r²SCAN+rVV10 run on orthorhombic NiGdSi3 (space group Cmmm) finished: volume = 16.3 Å3/atom
DFT (r2SCAN) run on rhombohedral magnesium thiogallate (space group R-3m), temperature: 300, carriers: electrons, doping: 19 finished: n-type power factor anisotropy at 300 K (AMSET, best-axis peak over worst-axis value at the same doping) = 1.9, peak n-type ZT at 300 K with an assumed lattice thermal conductivity = 0.12, deformation potential Ξ of the conduction band = 5.4 eV, clamped-ion permittivity ε∞ used for AMSET transport calculations = 5.2
the bands' velocities (r²SCAN, with PBEsol's spin-orbit correction) run on Pd4Au5 (space group I4/mmm) finished: ħω_p (r2SCAN, incl. any SOC correction) = 5.98 eV
strained cells' levels (r²SCAN, without spin-orbit coupling) run on AuSbS (space group Pca21) finished: deformation potential Ξ of the conduction band = 1.6 eV
r²SCAN+rVV10 run on Mg2CdS3 (space group P-3m1) finished: ρ = 3.87 g/cm3, E_compound − E_competing phases = 29 meV/atom, crystal binding energy relative to isolated atoms = 3.73 eV per atom
DFT (r2SCAN) run on cubic PdAsS (space group P213) finished: enthalpy of formation = -0.41 eV per atom
Meep, on r²SCAN+rVV10 with the gap of HSE06 run on tetragonal AlHg2AgTe4 (space group I-42m) finished: wire grid polarizer contrast ratio at 248 nm = 42.7 dB, 248 nm transmittance as a wire-grid polarizer = 42 %
the bands' velocities (r²SCAN, with PBEsol's spin-orbit correction) run on Ta2NiAs (space group P21/m) finished: ħω_p (r2SCAN, incl. any SOC correction) = 3.27 eV
DFT (r2SCAN) run on BaMg4Pb2 (space group P42/mnm), no spin finished: volume = 28.5 Å3/atom
DFT (r2SCAN) run on hexagonal GaTi5Sb3(11-22) (space group P63/mcm) finished: workfunction = 4.12 eV
r²SCANh run on tetragonal Sn2CdBeP4 (space group I-4) finished: enthalpy of formation = -0.22 eV per atom
r²SCAN+rVV10 run on YSb3S6 (space group P21/m) finished: magnetic moment = 0.00 μB per atom
isotropic Eliashberg theory in PBEsol run on orthorhombic TaSc3N4 (space group Cmmm) finished: superconducting critical temperature Tc from the isotropic Eliashberg equations = 1.6 K
HISS run on trigonal Zn7CaO8 (space group P3m1) finished: band gap calculated with HISS = 3.70 eV
r²SCAN+rVV10 run on NdThSb2 (space group I41/amd), (001) surface finished: surface formation energy = 0.78 J m-2
DFT (r2SCAN) run on orthorhombic GaCdAsS (space group Pmm2) finished: magnetic moment = 0.00 μB per atom
DFT (r2SCAN) run on cubic Hf3MgN4 (space group Pm-3m) finished: resistivity ρ at 300 K = 16.2 μΩ·cm
Boltzmann equation in r²SCAN+U, with Na's mass set to 4 run on rhombohedral Ni2NaIO6 (space group R-3), temperature: 300, mass of: Na, mass: 4.0 finished: average frequency-normalised phonon broadening at 300 K from Boltzmann transport in r2SCAN+U with a modified mass for one element = 1.98 %, κC/(κP + κC) at T = 300 K (phonon BTE, r2SCAN+U, mass substitution on one element) = 2.04 %, relative contribution of four-phonon processes to the scattering of heat-carrying modes at 300 K, from the r²SCAN+U Boltzmann transport equation with the atomic mass of one element modified = 6.5 %, Λ50 at 300 K (phonon BTE, r2SCAN+U, mass of one element changed) = 48.2 nm
G₀W₀@r²SCAN run on cubic MgY3N (space group Pm-3m) finished: G0W0 electron lifetime at 2 eV = 3.8 fs, hot-electron inelastic mean free path at 2 eV calculated with G0W0 = 0.8 nm, hot-electron inelastic mean free path at 5 eV calculated with G0W0 = 0.5 nm, G0W0 hole lifetime at 2 eV = 2.0 fs, hot-hole inelastic mean free path λh at 2 eV from one-shot GW = 1.0 nm
DFT (r2SCAN) run on orthorhombic Al2MgGeN4(010) (space group Pmn21) finished: surface formation energy = 1.99 J m-2
r²SCAN+rVV10 run on GaSb2Te (space group P4/mmm), (001) surface finished: surface formation energy = 0.43 J m-2
r²SCAN+U run on Ruddlesden–Popper Ti2Sr3O7(110) finished: surface formation energy = 1.10 J m-2
Ziman's formula (on r²SCAN's electron-phonon coupling, with PBEsol's spin-orbit correction) run on Ti2ReTc (space group Fm-3m) finished: phonon-limited TCR at 300 K (r2SCAN, including any SOC correction) = 0.380 % per K
r²SCAN+rVV10 with independent particles and HSE06's gap, at long wavelengths run on stannite InZn2CuSe4 finished: zero-frequency birefringence at the independent-particle level = 0.042, index of refraction n(λ → ∞) at the independent-particle level = 2.67